Calculated properties

* threefold F beside Y in HfO2, 2 nm on 1.15 nm of SiO2 with a dipole of +0.2 V: VASP (PBEsol, Makov-Payne) E$_{b}$ 0.518 eV, log10 of the gate threshold voltage drift in mV -0.855, log10 gate leakage (A/cm^2) -2.61, base-10 logarithm of the telegraph noise in µV 1.84
* C2H4 on Ca in MgO(001) at −2% strain: VASP (PBE-D3) E$_{b}$ 0.311 eV